DFT results

The band of the bend of OH bonded to Hf and Si (mixed with the Si-O stretch of OH bonded to Si; bend of OH bonded to Si; the higher in wavenumber of 2 such; 2 modes per cell) at the reacting site before the step Hf-O-H* + SiCl4 → Hf-O-SiCl3* + HCl (earlier: HfCl4 binds at O-H and loses Cl as HCl, then H2O replaces the grafted group's Cl with OH, releasing HCl (three times)) on hydroxylated α-cristobalite SiO2(101) (single silanols, 4.9 OH/nm²) (1.6 nm² cell) was studied in PBEsol (remark: not checked against measurements), where its surface-normal component of the infrared intensity per cell equals 230 km/mol.

Within PBEsol, the band of the bend of OH bonded to Si (mixed with the Si-O stretch of OH bonded to Si; motion of the slab's own bonds; the lower in wavenumber of 2 such; one mode per cell) at the reacting site before the step O-H* + O-MoO2Cl* → (O)2MoO2* + HCl (earlier: MoO2Cl2 binds at O-H and loses Cl as HCl) on Si(100)-(2×1), with one OH and one H on each dimer, and every OH on the same side of the row (1.2 nm² cell) (remark: not checked against measurements; another conformer than in r2SCAN+rVV10) is found to have a surface-normal component of the infrared intensity per cell of 1.7 km/mol.

Within rev-vdW-DF2, the band of the Si-N stretch of NH2 bonded to Si (mixed with the motion of the slab's own bonds; 5 modes per cell) at the reacting site before the step Mo(CO)6 → Mo(CO)5* + CO on (0001) surface of β-Si3N4 bearing 6.0 NH2 and 6.0 NH per square nanometer (1.5 nm² cell) (remark: not checked against measurements) is found to have a surface-normal component of the infrared intensity per cell of 96 km/mol.

The band of the bend of OH bonded to Ga and In (the highest in wavenumber of 5 such; one mode per cell) at the reacting site after the step O-SiH2(NEt2)* + H2O → O-SiH2(OH)* + HNEt2 (earlier: SiH2(NEt2)2 binds at O-H and loses NEt2 as HNEt2) on amorphous InGaZnO4 with a surface OH density of 6.9 nm⁻² (1.2 nm² cell) was studied in PBEsol (remark: not checked against measurements; one small patch, and a learned potential made the glass; the product may have lower forms), where its surface-normal component of the infrared intensity per cell equals 4.6 km/mol.